First-principles data

We ran HSE06 on r2SCAN+rVV10 geometries on a free-standing ($\bar{1}$01) slab of monoclinic (P21/c) Hf$_{0.5}$Zr$_{0.5}$O$_{2}$ with 8 cation layers (Hf planes alternating with Zr planes, no capping or adsorbates) (remark: not checked against measurements; the k-mesh can miss a band edge) and found that its E$_{vac}$ − E$_{VBM}$ averaged over both surfaces is 7.43 eV, its electron affinity averaged over both surfaces is 1.72 eV and its calculated E$_{gap}$ (counting any surface states) is 5.71 eV.

When a slab model of the orthorhombic Pca21 HfO$_{2}$ (100) surface (free-standing, 6 cation layers) (polar axis: c, adsorbed HF: 1 per face, cell area: 25 Å²) is calculated with r2SCAN+rVV10 (remark: the same calculation in HSE06 missed its lab check; sensitive to the arrangement of H; the k-mesh can miss a band edge), the bulk-referenced ionization potential (average of the two surfaces) is 8.08 eV.

We ran one-shot HSE06 on r2SCAN+rVV10 orbitals and geometries on a free-standing (001) film of 6 cation layers cut from polar orthorhombic (Pca21) ZrO2 (polar axis c, with 1 × (OH⁻ added on the positive face and H⁺ added on the negative face) per 27 Å² cell) (remark: not checked against measurements; sensitive to the arrangement of H; the k-mesh can miss a band edge) and found that its IE (positive polar face) is 7.20 eV, its ionization potential of the negatively polarized surface is 7.23 eV, its E$_{ea}$ (positively polarised face) is 2.31 eV, its χ (P⁻ surface) is 2.34 eV and its calculated E$_{gap}$ (counting any surface states) is 4.89 eV.